Computed values

* orthorhombic Hf2ZnGa5 in Cmmm: PET-OMAD-S (machine-learned potential) (remark: doubtful: the cell and its end members may not have kept one structure) ΔE_mix vs. I4/mmm HfGa3 and I4/mmm HfZn3 9.983 meV atom⁻¹
* orthorhombic HfZn2Ga in F222: DFT-PBEsol (remark: doubtful: the cell and its end members may not have kept one structure) ΔE_mix vs. I4/mmm HfGa3 and I4/mmm HfZn3 84.41 meV atom⁻¹